{"compound": "Au₅Al(101̄0) surface", "space_group": "P6̄2m, #189", "system": "4.3 Å thick film", "method": "HSE12s", "remark": "doubtful: the k-mesh, or the interpolation on it, may be too coarse", "work function [eV]": 4.85}
{"compound": "PdZrWSe₆", "system": "Sb substituting for Se (SbSe) (site 4 of 6) in a sheet, 1/18 substitution", "method": "HSE06 hybrid DFT", "remark": "doubtful: the cell isn't fully relaxed", "work function [eV]": 5.48}
{"compound": "Ag₃Cu₂Al₂(112̄0) surface", "space_group": "R3m, #160", "system": "4.2 Å thick film", "method": "r2SCAN meta-GGA", "work function [eV]": 4.51}
{"compound": "Y₅AuSe₄(100) surface", "space_group": "I4/m, #87", "system": "4.5 Å thick film", "method": "GGA-PBEsol", "work function [eV]": 2.94}
{"compound": "LuCuAl(101̄0) surface", "space_group": "P6̄2m, #189", "system": "6.0 Å thick film", "method": "GGA-PBEsol", "work function [eV]": 3.40}
{"compound": "RbK₂OsO₄(100) surface", "space_group": "I4̄m2, #119", "system": "9.5 Å thick film", "method": "r2SCAN meta-GGA", "work function [eV]": 3.60}
{"compound": "GdCuIn(101̄0) surface", "space_group": "P6̄2m, #189", "system": "12.8 Å thick film", "method": "GGA-PBEsol", "work function [eV]": 3.17}
{"compound": "Sc3Rh2Al", "space_group": "P4/mmm", "system": "(110) surface, 4.6 Å film", "method": "HSE06 hybrid DFT", "work function [eV]": 3.66}
{"compound": "ZrPdIn₂(001) surface", "space_group": "Cmcm, #63", "system": "6.9 Å thick film", "method": "GGA-PBEsol", "work function [eV]": 4.11}
{"compound": "ZrRuIn(110) surface", "space_group": "Cmcm, #63", "system": "8.1 Å thick film", "method": "r2SCAN+SOC", "work function [eV]": 3.32}
{"compound": "Nb₆WPt(100) surface", "space_group": "I4/mmm, #139", "system": "9.2 Å thick film", "method": "GGA-PBEsol", "work function [eV]": 4.45}
{"compound": "Zr₄Zn₂S(100) surface", "space_group": "C2/m, #12", "system": "4.4 Å thick film", "method": "GGA-PBEsol", "work function [eV]": 3.63}
{"compound": "CeNi₂Ge₂(100) surface", "space_group": "I4/mmm, #139", "system": "6.1 Å thick film", "method": "PBEsol+SOC", "work function [eV]": 3.89}
{"compound": "RuIr3", "space_group": "P4/mmm", "system": "(110) surface, 3.8 Å film", "method": "r2SCAN meta-GGA", "work function [eV]": 5.56}
{"compound": "NbCu2", "space_group": "I4/mmm", "system": "(101) surface, 10.5 Å film", "method": "r2SCAN+SOC", "work function [eV]": 4.42}
{"compound": "Pd₂Au₆Al", "system": "(100) surface slab, roughly 14 angstroms thick, using the ordered phase's crystallographic axes, outermost gold atoms replaced by platinum", "method": "r2SCAN meta-GGA", "work function [eV]": 5.11}